First-principles data

formula & case & theory & remark & result \\
\hline
clean (-111)-oriented monoclinic HfO₂ surface & surface Hf atom (bonded to 6 O, and to Cl of the adsorbate; 0.9 Å below the adsorbate-free surface's top heavy atom) beside the adsorbed product of the step SiMe3Cl → SiMe3* + Cl*, surface coverage 0.76 nm⁻² & HSE06 ΔSCF on r2SCAN+rVV10 geometries & its lab check passed, but had no case like this; the product may have lower forms; less sure for a transition metal in a compound & ΔBE(Hf 4f7/2) vs. the substrate peak 0.19 eV \\
SiO₂(0001) (α-quartz, 9.7 geminal silanols/nm²) & Hf atom (bonded to 4 I, and to O of the surface) of intact adsorbed HfI4, surface coverage 0.70 nm⁻² & r2SCAN ΔSCF on r2SCAN+rVV10 geometries & not checked against measurements; less sure for a transition metal in a compound & Hf 4f7/2 binding energy shift relative to Hf bonded to 4 I in gas-phase HfI₄ -0.69 eV; Hf 4f7/2 initial-state shift vs. Hf bound to 4 I in HfI₄(g) -0.06 eV; final-state component ΔE_final of the Hf 4f7/2 shift from Hf bonded to 4 I in HfI₄ gas -0.63 eV \\